Nb₂MoGe₆ [C222], (001) face, 20.1 Å film; LDA; density of states within about 0.2 eV of the Fermi level 0.526 states/eV per atom